Formula, Symmetry, System, Method, Remark, Result
ferroelectric orthorhombic hafnium oxide, -, "Hf-site Si complexed with Hf-site Sc, charge -2, spin 1/2, about C1 symmetry, nucleus: O with 1 Si at 1.69 Å, 1 Sc at 2.13 Å and 1 Hf at 2.17 Å, 1.69 Å from the atom with the most spin", PBEsol on HSE06 geometries, "the electron may be partly the host's own; the sign means little, as η is near 1", e²qQ/h for ¹⁷O -2.83 MHz
alpha-Al2O3, R-3c, "C on O's site next to interstitial Cu, charge 0, spin 1/2, about C1 symmetry, nucleus: O with 4 Al at 1.92 to 2.07 Å and 1 Cu at 2.05 Å, 2.05 Å from the atom with the most spin", r2SCAN on HSE06 geometries, -, e²qQ/h for ¹⁷O 1.73 MHz; spin-up minus spin-down electron count in the atom's Voronoi cell 0.044 electrons